DFT results

Cs3Bi2UTe6 [#12] | r2SCAN+rVV10 | m_h* (∥ b) 21 m₀ | hole effective mass along [100] 33 m₀
Sb2SiTe4 [#166] | r2SCAN+rVV10 | in-plane (ab) hole effective mass 0.055 m₀ | hole effective mass along the c axis 0.47 m₀
Tl2Ni3S4 [Fmmm] | DFT (r2SCAN) | m_h* (∥ b) 2.0 m₀ | hole effective mass along [100] 2.1 m₀
strontium metaphosphate [#14] | DFT (r2SCAN) | hole effective mass along the c axis 10 m₀ | m_h* (∥ b) 21 m₀
Cs3HoF6 [#12] | DFT (r2SCAN) | valence-band hole effective mass at an angle of 18° to the reciprocal axis a* 4.2 m₀ | valence-band hole effective mass at an angle of 18° to c 12 m₀ | m_h* (∥ b) 14 m₀
GaCrTe3 [#62] | r2SCAN+rVV10 | m_h* (∥ b) 0.75 m₀ | hole effective mass along [100] 1.0 m₀ | hole effective mass along the c axis 1.2 m₀
Ca2LaSbO6 [Pc] | DFT (r2SCAN) | m_h* (∥ b) 3.6 m₀ | hole mass 14° off [10−1] 3.8 m₀ | hole mass 22° off [101] 9.1 m₀
GdCu2ScO4 [#164] | DFT (r2SCAN) | in-plane (ab) hole effective mass 2.4 m₀ | hole effective mass along the c axis 18 m₀